Within PBEsol, K3NbO8 in I-42m is found to have a volume of 15.0 Å³ per atom.

Within r²SCAN, cubic ordered Si0.875Ge0.125 in #215 (-2.4% biaxial strain in the (001) plane) is found to have a volume of 19.8 Å³ per atom.

trigonal ordered Sn0.5Si0.5C in #156 (-2.25% biaxial strain in the (0001) plane) was studied in PBEsol, where its strain normal to the (0001) plane equals 0.665 %.

Within PET-OMat-S (machine-learned potential), tetragonal ordered Sn0.125Ge0.125Si0.75 in #111 (+2.25% uniaxial strain along [110], other dimensions held) (remark: without LO-TO splitting) is found to have a highest zone-center phonon frequency of 454 cm⁻¹.

Within PET-OMat-S (machine-learned potential), Zr2TiNiSi4 in Pm is found to have a bulk modulus of 138 GPa.

Within TPSS, trigonal AgAl in #156 is found to have a density of states within about 0.2 eV of the Fermi level of 0.283 states/eV per atom.

Within PBEsol, hexagonal Au3CoTh2 in #187 is found to have a net magnetic moment of 0.16 μB per atom.

orthorhombic sodium bismuth sulfide in #43 was studied in PBE, where its energy relative to the P4/mmm structure equals -76.79 meV/atom.